Simulation summary

adsorbate-free W (110) facet, P atom (bonded to 3 H, and to W of the surface) of intact adsorbed PH3, coverage 0.88 per nm²
functional: RPBE ΔSCF on r2SCAN+rVV10 geometries
remark: not checked against measurements; at best metastable, as a reacted form is lower
core-level P 2p3/2 binding-energy shift (relative to P bonded to 3 H in gaseous PH3, after adding the adsorbate-free surface's work function): -1.72 eV

bare, unpassivated (001) surface of the C54 polymorph of TiSi2, P atom (bonded to 2 Si and 2 Ti of the surface) of reacted PCl3 (split into P (on Si and Ti) and 3 × Cl (on Ti)), coverage 0.64 per nm²
functional: RPBE ΔSCF on r2SCAN+rVV10 geometries
remark: not checked against measurements; the thin slab distorts; the surface is metastable, as it has a lower form; other products may be lower
core-level P 2p3/2 binding-energy shift (relative to P bonded to 3 Cl in gaseous PCl3, after adding the adsorbate-free surface's work function): -7.48 eV